| Formula | Symmetry | Theory | Remark | Mixing energy relative to V2In and Ti2In in the I4/mmm structure [meV/atom] |
|---|---|---|---|---|
| TiV3In2 | Amm2 | DFT (LDA) | doubtful: it includes the strain energy of another functional's geometry | 44.09 |